At the SCAN level, KRb3Mg4Bi4 in I4mm shows a formation energy referenced to the P4/nmm phases of RbMgBi and KMgBi of 1.335 meV/atom.